{"formula": "LiAgI₂", "sg": "#129", "xc": "DFT-r2SCAN", "volume [Å³ per atom]": 28.2}
{"formula": "Cu₃TaS₄", "sg": "#121", "xc": "DFT-r2SCAN", "calculated band gap [eV]": 0.75, "lab value": "Cu3TaS4 (sulvanite, P-43m): band gap 2.75 eV"}